Calculated properties

compound & symmetry & functional & remark & result \\
\hline
Sr$_4$CaO$_5$ & I4/m, no. 87 & r2SCAN meta-GGA & the crystal is unstable & −ΔE$_{rxn}$ with H2O(s) 0.83 eV per molecule \\
Ca3Sc4O9 & R32 & r2SCAN meta-GGA & - & modulus of rigidity (G) 65 GPa; elastic modulus 169 GPa \\